crystal  symmetry  system  method  theoretical bandgap [eV]
Fr2RbH3  I4/mmm, No. 139  -3% (100) biaxial strain, out-of-plane dimension fixed  r2SCAN  2.47
Sn3S3Se2Te  P3m1, No. 156  -  r2SCAN+rVV10  0.00
MnCoPtNi  Pmmm, No. 47  +1.5% (001) biaxial strain, out-of-plane dimension fixed  optB86b-vdW  0.00
KNaCaSn  F-43m, No. 216  -  PBEsol  0.70